Computed values

CsPbI2Br perovskite [P4/mmm] was studied in DFT-r2SCAN, where its me* equals 0.19 mₑ.